Simulation summary

indium gallium oxide (amorphous, 1 In per 5 Ga), Ga atom (bonded to 6 O; to 5 O without the defect; 2.62 Å from the defect) at interstitial H (charge +1; as a hydroxyl; nearest metals Ga at 2.3 Å, Ga at 2.5 Å, Ga at 2.6 Å, Ga at 3.0 Å and Ga at 3.2 Å) | HSE06 on r2SCAN geometries (remark: such values missed their lab check; a learned potential made the glass) | quadrupole coupling C_Q of ⁷¹Ga 15.6 MHz
gallium zinc oxide (amorphous, 5 Ga per 1 Zn), Ga atom (bonded to 5 O at 1.86 to 2.17 Å), non-defective cell, melt-quench realization 5 | r2SCAN with semicore states (remark: such values missed their lab check; a learned potential made the glass) | quadrupole coupling C_Q of ⁷¹Ga -21.0 MHz